Simulation summary

r2SCAN shifted to the HSE06 gap predicts that LiBa2CoH6 in #164 has a n(0) of 2.41, a high-frequency dielectric constant of 5.81, a n(589 nm) of 2.79, a birefringence in the long-wavelength limit of 0.060, a Δn at 589 nm of 0.107 and a lowest photon energy with direct absorption coefficient α_dir ≥ 1 μm⁻¹ of 1.85 eV.